1. bare Pt(111), reaction Hf(NEtMe)4 → Hf(NEtMe)3* + NEtMe* (Hf(NEtMe)4 = tetrakis(ethylmethylamido)hafnium), 1.07 nm² cell: r²SCAN+rVV10 (remark: crowded by its periodic images; its electronic state is in doubt; the saddle may be that of another motion) Hf–N separation at the saddle point for the bond that breaks 3.75 Å, TS imaginary frequency (lower bound) 124 cm^-1
2. bare CoSi2(111), ending in a Si-Co-Si trilayer, reaction Hf(NMe2)4 → Hf(NMe2)3* + NMe2* (Hf(NMe2)4 = tetrakis(dimethylamido)hafnium), 1.10 nm² cell: r²SCAN+rVV10 (remark: crowded by its periodic images) Hf–N separation at the saddle point for the bond that breaks 3.28 Å, TS imaginary frequency (lower bound) 149 cm^-1
3. Ru(0001) surface with a full monolayer of hydrogen adsorbed at fcc sites, reaction HfCp(NMe2)3 → Hf(C5H5)(NMe2)2* + NMe2* (HfCp(NMe2)3 = (cyclopentadienyl)tris(dimethylamido)hafnium), 1.01 nm² periodic slab model: r²SCAN+rVV10 (remark: crowded by its periodic images) Hf–N separation at the saddle point for the bond that breaks 3.19 Å, TS imaginary frequency (lower bound) 35 cm^-1